Calculated properties

- low-density amorphous InGaZnO4 (5.24 g/cm³), nearest metal to an H on metal at an O vacancy holding one H (charge +1): LAK ΔSCF on r2SCAN geometries (remark: not checked against measurements; a learned potential made the glass; some sites aren't minima in HSE06; some sites include a lasting rearrangement of the glass) Ga 2p ΔBE spread (1σ over the 13 selected sites that are Ga) 0.24 eV, Zn 2p ΔBE spread (1σ over the 7 selected sites that are Zn) 0.30 eV